Calculated properties

At the vdW-DF-cx level, the (101) face of tetragonal LaP2Ru2 (#139) (3.8 Å film) (remark: doubtful: it includes the strain energy of another functional's geometry) shows a surface energy γ of 2.04 J m-2.

At the r2SCAN+D3(BJ) level, ZnB2C8N8 (P-3m1) shows a volume of 14.9 Å³ per atom.

According to BEEF-vdW, the (001) surface of NbVMo3 (Cmcm) (4.4 Å film) has a DOS within ~0.2 eV of EF of 1.194 states/eV per atom.

According to HSE06, the (110) face of tetragonal AgPdZn2 (#123) (6.0 Å film) (remark: doubtful) has a DOS within ~0.2 eV of EF of 0.316 states/eV per atom.

According to HSE06, the (100) face of orthorhombic ordered Mg0.6Zn0.4 (#71) (6.6 Å film) (remark: doubtful: it includes the strain energy of another functional's geometry) has a surface energy γ of 0.81 J m-2.

At the r2SCAN+rVV10 level, Mn2FePtNi6Pd2 (P1) (remark: doubtful: it includes the strain energy of another functional's geometry) shows a formation energy referenced to the Cm phases of Mn2FePtNi8 and Mn2FePtPd8 of 33.44 meV/atom.

At the HISS level, N substituting for C (site 2 of 3) in Ti6C5F (C2/m) (1 in 20) shows a DOS within ~0.4 eV of EF of 0.237 states/eV per atom.

According to HSE06, neutral Si_Ge (site 5 of 7) in monoclinic Ge7Si5 (#6) (24-atom cell) has a calculated largest gap near EF of 1.064 eV and a calculated E_LUMO − E_HOMO of 1.064 eV.

At the PBEsol+DMFT level, hexagonal AlCu3Nb2 (#194) shows a largest persistent d-electron local moment in the paramagnet of 0.408 μ_B and a maximum short-time (τ = 0) d-shell moment of 1.804 μ_B.

At the HISS level, the (110) face of monoclinic Mn2Zn5 (#15) (8.6 Å film) (remark: not the ground state; doubtful: it includes the strain energy of another functional's geometry) shows a surface energy γ of 1.15 J m-2.

According to HISS, cubic InTi3 (#225) has a calculated energy gap of 0.00 eV.

According to HSE06, Hg_Ga in orthorhombic GaMn2Zn5 (#55) (1 in 4) (remark: doubtful: it includes the strain energy of another functional's geometry) has an energy of substitution of 0.49 eV.

At the PET-OMat-S (machine-learned potential) level, Hg_Cd (site 2 of 3) in monoclinic ordered Cd0.6Zn0.4S0.6Te0.4 (#8) (1 in 9) shows an energy of substitution of 0.93 eV.

According to LDA+U, Co_S (site 1 of 3) in monoclinic S3Zr (#11) (1 in 24) (remark: doubtful: the moment doesn't fit the electron count, so bands are partly filled on this k-mesh) has a net magnetic moment of the simulation cell (spin only) of 1.104 μ_B and a maximum atom-resolved spin moment of 1.647 μ_B.

According to r²SCAN, tetragonal CaCuGe2Pt (#119) has a formation energy from the elements of -0.60 eV/atom.

At the WC level, the (10-10) surface of Ca2LaGa6 (P6/mmm) (6.4 Å film) shows a vacuum work function of 3.67 eV.

According to r²SCAN, Se_Te in trigonal BiPd2Te3 (#164) (1 in 18) has an energy of substitution of 0.05 eV.

At the PET-OMat-S (machine-learned potential) level, V7Ru (I4/mmm) shows a GH of 48.88 GPa, a Young's modulus E in the Hill approximation of 135.3 GPa, an elastic constant C11 of 255.8 GPa, an elastic constant C12 of 194.2 GPa, an elastic constant C13 of 137.9 GPa and an elastic constant C33 of 308.9 GPa.

At the HSE06 level, the (11-20) face of trigonal CN2O2Y2 (#164) (3.7 Å film) shows an IP of 5.97 eV.

At the vdW-DF2 level, the (11-20) face of trigonal ordered InP0.5As0.25Sb0.25 (#156) (8.6 Å film) (remark: doubtful: it includes the strain energy of another functional's geometry) shows a surface energy γ of 0.36 J m-2.

According to r2SCAN+rVV10, Cr_Ti in NTi (1 in 16) (remark: doubtful) has a net magnetic moment of the simulation cell (spin only) of 2.753 μ_B.

According to r²SCAN, neutral v_Mg in orthorhombic Cd2MgSSe2 (#71) (30-atom cell) has a mean outward displacement of first-shell atoms from the defect site of 0.171 angstrom and a largest displacement of a host atom of 0.270 angstrom.

According to GGA-PBEsol, the (110) surface of CrPd4 (I4/m) (8.6 Å film) (remark: not the ground state) has a magnetization M of 0.60 Bohr magnetons per atom.

According to HSE06, the (10-10) surface of LaY2In6 (P6/mmm) (14.7 Å film) (remark: doubtful: it includes the strain energy of another functional's geometry) has a surface energy γ of 0.72 J m-2.